Simulation summary

CrRh4IrGa2 intermetallic [#123] was studied in DFT (r2SCAN), where its field gradient Vzz (Cr) equals -1.67 ×10²¹ V/m², its field gradient's asymmetry (Cr) equals 0.00, its quadrupole coupling size (Cr) equals 6.05 MHz, its highest NQR line (Cr) equals 3.02 MHz, its field gradient Vzz (Rh) equals 3.55 ×10²¹ V/m² and its field gradient's asymmetry (Rh) equals 0.97.
KPd(SO4)2 [#12] was studied in DFT (r2SCAN), where its field gradient Vzz (K) equals -2.16 ×10²¹ V/m², its field gradient's asymmetry (K) equals 0.04, its quadrupole coupling size (K) equals 3.15 MHz, its highest NQR line (K) equals 1.58 MHz, its field gradient Vzz (S) equals -3.15 ×10²¹ V/m² and its field gradient's asymmetry (S) equals 0.45.
Within DFT (r2SCAN), Co2NiZnN [P4/mmm] is found to have a field gradient Vzz (N) of 0.99 ×10²¹ V/m², a field gradient's asymmetry (N) of 0.00, a quadrupole coupling size (N) of 0.487 MHz and a highest NQR line (N) of 0.365 MHz.
BaAg3Cd2 [P6/mmm] was studied in DFT (r2SCAN), where its field gradient Vzz (Ba) equals 7.09 ×10²¹ V/m², its field gradient's asymmetry (Ba) equals 0.00, its quadrupole coupling size (Ba) equals 40.5 MHz, its highest NQR line (Ba) equals 20.2 MHz, its field gradient Vzz (Ag) equals 8.48 ×10²¹ V/m² and its field gradient's asymmetry (Ag) equals 0.09.
Hf2PdAg3 intermetallic [#99] was studied in DFT (r2SCAN), where its field gradient Vzz (Pd) equals -5.09 ×10²¹ V/m², its field gradient's asymmetry (Pd) equals 0.00, its quadrupole coupling size (Pd) equals 81.3 MHz and its highest NQR line (Pd) equals 24.4 MHz.
strontium copper ruthenium oxide (Sr3Cu2RuO9) [#164] was studied in r2SCAN+U, where its field gradient Vzz (Cu) equals -1.08 ×10²¹ V/m², its field gradient's asymmetry (Cu) equals 0.00, its quadrupole coupling size (Cu) equals 5.77 MHz, its highest NQR line (Cu) equals 2.88 MHz, its field gradient Vzz (Ru) equals 0.84 ×10²¹ V/m² and its field gradient's asymmetry (Ru) equals 0.00.
La3WO7 [P21/m] was studied in r2SCAN+U, where its field gradient Vzz (W) equals -9.37 ×10²¹ V/m² and its field gradient's asymmetry (W) equals 0.83.
ZnIn2Te4 [I-42m] was studied in r2SCAN+rVV10, where its field gradient Vzz (Zn) equals 0.71 ×10²¹ V/m², its field gradient's asymmetry (Zn) equals 0.00, its quadrupole coupling size (Zn) equals 2.10 MHz, its highest NQR line (Zn) equals 0.630 MHz, its field gradient Vzz (In) equals -1.45 ×10²¹ V/m² and its field gradient's asymmetry (In) equals 0.00.
Within r2SCAN+rVV10, BiAsSe3 [#11] is found to have a field gradient Vzz (Bi) of -10.2 ×10²¹ V/m², a field gradient's asymmetry (Bi) of 0.07, a quadrupole coupling size (Bi) of 104 MHz, a highest NQR line (Bi) of 17.3 MHz, a field gradient Vzz (As) of -9.92 ×10²¹ V/m² and a field gradient's asymmetry (As) of 0.44.
Within DFT (r2SCAN), barium platinum tin antimonide (Ba2Pt6SnSb) [#12] is found to have a field gradient Vzz (Ba) of 2.75 ×10²¹ V/m², a field gradient's asymmetry (Ba) of 0.57, a quadrupole coupling size (Ba) of 15.7 MHz, a highest NQR line (Ba) of 8.24 MHz, a field gradient Vzz (Sn) of -16.5 ×10²¹ V/m² and a field gradient's asymmetry (Sn) of 0.22.
ZnAl4 intermetallic [#166] was studied in DFT (r2SCAN), where its field gradient Vzz (Zn) equals -2.18 ×10²¹ V/m², its field gradient's asymmetry (Zn) equals 0.00, its quadrupole coupling size (Zn) equals 6.43 MHz and its highest NQR line (Zn) equals 1.93 MHz.
Within DFT (r2SCAN), calcium yttrium oxide (CaY2O4) [#62] is found to have a field gradient Vzz (Ca) of 1.67 ×10²¹ V/m², a field gradient's asymmetry (Ca) of 0.06, a quadrupole coupling size (Ca) of 1.64 MHz and a highest NQR line (Ca) of 0.352 MHz.
CaAgZn10 intermetallic [#47] was studied in DFT (r2SCAN), where its field gradient Vzz (Ca) equals 0.88 ×10²¹ V/m², its field gradient's asymmetry (Ca) equals 0.33, its quadrupole coupling size (Ca) equals 0.868 MHz, its highest NQR line (Ca) equals 0.184 MHz, its field gradient Vzz (Ag) equals 3.29 ×10²¹ V/m² and its field gradient's asymmetry (Ag) equals 0.09.
Within DFT (r2SCAN), LaPd2Zn4 intermetallic [#136] is found to have a field gradient Vzz (La) of -8.74 ×10²¹ V/m², a field gradient's asymmetry (La) of 0.08, a quadrupole coupling size (La) of 43.5 MHz, a highest NQR line (La) of 9.32 MHz, a field gradient Vzz (Pd) of 15.6 ×10²¹ V/m² and a field gradient's asymmetry (Pd) of 0.08.
Sr2NiO3F [I4mm] was studied in r2SCAN+U, where its field gradient Vzz (F) equals -0.65 ×10²¹ V/m² and its field gradient's asymmetry (F) equals 0.00.
Within r2SCAN+rVV10, lithium barium neptunium selenide (LiBaNpSe3) [#63] is found to have a field gradient Vzz (Li) of -0.042 ×10²¹ V/m², a field gradient's asymmetry (Li) of 0.02, a quadrupole coupling size (Li) of 0.040 MHz, a highest NQR line (Li) of 0.020 MHz, a field gradient Vzz (Ba) of -2.44 ×10²¹ V/m² and a field gradient's asymmetry (Ba) of 0.75.
Within DFT (r2SCAN), chromium manganese phosphide (CrMnP2) [#31] is found to have a field gradient Vzz (Cr) of -1.69 ×10²¹ V/m², a field gradient's asymmetry (Cr) of 0.56, a quadrupole coupling size (Cr) of 6.13 MHz, a highest NQR line (Cr) of 3.22 MHz, a field gradient Vzz (Mn) of -2.71 ×10²¹ V/m² and a field gradient's asymmetry (Mn) of 0.93.
Within DFT (r2SCAN), LaZr intermetallic [#57] is found to have a field gradient Vzz (La) of -5.46 ×10²¹ V/m², a field gradient's asymmetry (La) of 0.17, a quadrupole coupling size (La) of 27.2 MHz, a highest NQR line (La) of 5.81 MHz, a field gradient Vzz (Zr) of 6.10 ×10²¹ V/m² and a field gradient's asymmetry (Zr) of 0.19.
Within r2SCAN+U, BaSrCrO4 [P21/m] is found to have a field gradient Vzz (Ba) of -7.87 ×10²¹ V/m², a field gradient's asymmetry (Ba) of 0.38, a quadrupole coupling size (Ba) of 44.9 MHz, a highest NQR line (Ba) of 23.0 MHz, a field gradient Vzz (Sr) of -6.28 ×10²¹ V/m² and a field gradient's asymmetry (Sr) of 0.45.
Within DFT (r2SCAN), VCr5Mn6 intermetallic [#65] is found to have a field gradient Vzz (V) of -0.25 ×10²¹ V/m², a field gradient's asymmetry (V) of 0.56, a quadrupole coupling size (V) of 0.317 MHz and a highest NQR line (V) of 0.066 MHz.
Nb2Ru3In intermetallic [#123] was studied in DFT (r2SCAN), where its field gradient Vzz (Nb) equals 2.87 ×10²¹ V/m², its field gradient's asymmetry (Nb) equals 0.00, its quadrupole coupling size (Nb) equals 22.2 MHz, its highest NQR line (Nb) equals 3.70 MHz, its field gradient Vzz (In) equals -4.59 ×10²¹ V/m² and its field gradient's asymmetry (In) equals 0.00.
Within r2SCAN+U, PuO2(SO4) [#14] is found to have a field gradient Vzz (S) of -0.80 ×10²¹ V/m², a field gradient's asymmetry (S) of 0.60, a quadrupole coupling size (S) of 1.34 MHz and a highest NQR line (S) of 0.708 MHz.
Within r2SCAN+rVV10, Y4BiAs3 [P63/mmc] is found to have a field gradient Vzz (Bi) of -15.3 ×10²¹ V/m², a field gradient's asymmetry (Bi) of 0.00, a quadrupole coupling size (Bi) of 156 MHz and a highest NQR line (Bi) of 25.9 MHz.
Within r2SCAN+U, lanthanum cerium uranium oxide (LaCe2UO8) [#47] is found to have a field gradient Vzz (La) of -1.58 ×10²¹ V/m², a field gradient's asymmetry (La) of 0.24, a quadrupole coupling size (La) of 7.87 MHz and a highest NQR line (La) of 1.68 MHz.
Within DFT (r2SCAN), calcium iridium indium silicide (Ca2Ir5InSi2) [#127] is found to have a field gradient Vzz (Ca) of -1.70 ×10²¹ V/m², a field gradient's asymmetry (Ca) of 0.70, a quadrupole coupling size (Ca) of 1.68 MHz, a highest NQR line (Ca) of 0.341 MHz, a field gradient Vzz (In) of 6.54 ×10²¹ V/m² and a field gradient's asymmetry (In) of 0.00.
Rb3La2BiSe6 [C2/m] was studied in r2SCAN+rVV10, where its field gradient Vzz (La) equals 4.52 ×10²¹ V/m², its field gradient's asymmetry (La) equals 0.00, its quadrupole coupling size (La) equals 22.5 MHz, its highest NQR line (La) equals 4.83 MHz, its field gradient Vzz (Bi) equals -6.53 ×10²¹ V/m² and its field gradient's asymmetry (Bi) equals 0.01.
Within r2SCAN+rVV10, Ca2CdSbP [#36] is found to have a field gradient Vzz (Cd) of 7.65 ×10²¹ V/m², a field gradient's asymmetry (Cd) of 0.09, a field gradient Vzz (Sb) of -15.6 ×10²¹ V/m², a field gradient's asymmetry (Sb) of 0.47, a quadrupole coupling size (Sb) of 205 MHz and a highest NQR line (Sb) of 59.0 MHz.
Within DFT (r2SCAN), BaCa4Ag2 intermetallic [#11] is found to have a field gradient Vzz (Ba) of 3.26 ×10²¹ V/m², a field gradient's asymmetry (Ba) of 0.60, a quadrupole coupling size (Ba) of 18.6 MHz and a highest NQR line (Ba) of 9.85 MHz.
Ta2PdSe2S4 [#12] was studied in r2SCAN+rVV10, where its field gradient Vzz (Ta) equals -14.9 ×10²¹ V/m², its field gradient's asymmetry (Ta) equals 0.50, its quadrupole coupling size (Ta) equals 1139 MHz, its highest NQR line (Ta) equals 238 MHz, its field gradient Vzz (Se) equals 12.4 ×10²¹ V/m² and its field gradient's asymmetry (Se) equals 0.08.
Within DFT (r2SCAN), strontium palladium phosphide (Sr3PdP4) [#71] is found to have a field gradient Vzz (P) of 9.29 ×10²¹ V/m² and a field gradient's asymmetry (P) of 0.77.
Within DFT (r2SCAN), Zr3Al intermetallic [#139] is found to have a field gradient Vzz (Al) of 0.53 ×10²¹ V/m², a field gradient's asymmetry (Al) of 0.00, a quadrupole coupling size (Al) of 1.88 MHz and a highest NQR line (Al) of 0.564 MHz.
NiRhPdSn [I-4m2] was studied in DFT (r2SCAN), where its field gradient Vzz (Ni) equals -3.52 ×10²¹ V/m², its field gradient's asymmetry (Ni) equals 0.37, its quadrupole coupling size (Ni) equals 13.8 MHz, its highest NQR line (Ni) equals 7.04 MHz, its field gradient Vzz (Rh) equals 4.06 ×10²¹ V/m² and its field gradient's asymmetry (Rh) equals 0.07.